DFT results

## Cu4ZnS3 in I-4m2
r²SCAN results
crystal density: 5.50 g/cc
decomposition energy ΔE_d (compound minus competing phases): 106 meV atom⁻¹
crystal binding energy relative to isolated atoms: 3.54 eV per atom

## MoB2S4 in R3, #146
r²SCAN+rVV10 results
crystal density: 3.61 g/cc
decomposition energy ΔE_d (compound minus competing phases): 30 meV atom⁻¹
crystal binding energy relative to isolated atoms: 5.09 eV per atom

## Mo2BC in Cmcm
r²SCAN results
crystal density: 8.63 g/cc
decomposition energy ΔE_d (compound minus competing phases): 63 meV atom⁻¹
crystal binding energy relative to isolated atoms: 6.55 eV per atom
DOS at E_F: 0.36 per eV per atom
experiment: density = 8.74 g/cm³ (from unit cell)

## Li4AgI5 in Pna21, #33
r²SCAN+rVV10 results
crystal density: 3.94 g/cc
decomposition energy ΔE_d (compound minus competing phases): 6 meV atom⁻¹
crystal binding energy relative to isolated atoms: 2.83 eV per atom

## BeAl2O4 in Fd-3m
r²SCAN results
crystal density: 3.71 g/cc
decomposition energy ΔE_d (compound minus competing phases): 54 meV atom⁻¹
crystal binding energy relative to isolated atoms: 6.37 eV per atom
experiment: BeAl2O4 (orthorhombic, Pnma): density = 3.65 g/cm³ (298 K)

## zircon-type HoAsO4
HSE06 results
crystal density: 6.51 g/cc
decomposition energy ΔE_d (compound minus competing phases): -296 meV atom⁻¹

## AsTe3 in P-3
r²SCAN+rVV10 results
crystal density: 5.70 g/cc
decomposition energy ΔE_d (compound minus competing phases): 122 meV atom⁻¹
crystal binding energy relative to isolated atoms: 2.53 eV per atom

## Ba4GeP4 in P-43n
r²SCAN results
crystal density: 4.34 g/cc
decomposition energy ΔE_d (compound minus competing phases): -7 meV atom⁻¹
crystal binding energy relative to isolated atoms: 3.98 eV per atom

## Dy2CF2 in P4/nmm, #129
r²SCAN+rVV10 results
crystal density: 9.11 g/cc
decomposition energy ΔE_d (compound minus competing phases): 156 meV atom⁻¹
DOS at E_F: 0.06 per eV per atom

## Ce2MgZr5N10 in Cm
r²SCAN results
crystal density: 6.47 g/cc
decomposition energy ΔE_d (compound minus competing phases): 10 meV atom⁻¹
crystal binding energy relative to isolated atoms: 6.49 eV per atom

## ScPt4 in P4/m, #83
r²SCAN results
crystal density: 17.46 g/cc
decomposition energy ΔE_d (compound minus competing phases): 20 meV atom⁻¹
crystal binding energy relative to isolated atoms: 6.23 eV per atom
DOS at E_F: 0.88 per eV per atom

## Zn5O4S in Cmc21
r²SCAN results
crystal density: 5.38 g/cc
decomposition energy ΔE_d (compound minus competing phases): 42 meV atom⁻¹
crystal binding energy relative to isolated atoms: 3.63 eV per atom